Computed values

Calculations on Pd2In intermetallic in #194 with r2SCAN yield a mean atomic volume of 16.6 Å³/atom.